DFT results

ZrO2 in the polar orthorhombic Pca2_1 structure with Al replacing 3.12% and Y replacing 3.12% of the cations, charge-balanced by vacancies on 1.56% of the O sites, zero stress, single Zr30AlYO63 SQS, homogeneous polarization switching via the tetragonal phase | r²SCAN (remark: the same calculation in r2SCAN+rVV10 missed its lab check; real films switch at far lower fields) | E_c,int from the path's maximum slope, forward direction: 9.0 MV/cm | intrinsic coercive field for backward switching, from the steepest slope of the energy path: 7.1 MV/cm
Ga-doped polar orthorhombic Hf0.5Zr0.5O2 (Pca2₁) with Ga on 6.25% of cation sites and charge-compensating vacancies on 1.56% of O sites, (111) film, +1% biaxial strain, Hf15Zr15Ga2O63 SQS cell, homogeneous polarization switching with polar and spacer layers interchanged | GGA-PBEsol (remark: the same calculation in r2SCAN+rVV10 missed its lab check; real films switch at far lower fields) | E_c,int from the path's maximum slope, forward direction: 9.0 MV/cm | intrinsic coercive field for backward switching, from the steepest slope of the energy path: 6.5 MV/cm
polar orthorhombic (Pca21) ZrO2 with Gd on 6.25% of the cation sites and compensating vacancies on 1.56% of the O sites, (001) film at +1% biaxial strain, one quasi-random Zr30Gd2O63 cell, uniform polarization reversal with oxygen crossing the cation planes, through Pbcm | r²SCAN (remark: the same calculation in r2SCAN+rVV10 missed its lab check; real films switch at far lower fields) | E_c,int from the path's maximum slope, forward direction: 16.3 MV/cm | intrinsic coercive field for backward switching, from the steepest slope of the energy path: 15.0 MV/cm
polar Pca2₁ orthorhombic HfO2, (101) film, ε_biax = 0%, homogeneous ferroelectric switching, layer-swapping path (polar to spacer, spacer to polar) | LDA (remark: the same calculation in r2SCAN+rVV10 missed its lab check; real films switch at far lower fields) | E_c,int from the path's maximum slope, forward direction: 19.7 MV/cm | intrinsic coercive field for backward switching, from the steepest slope of the energy path: 19.7 MV/cm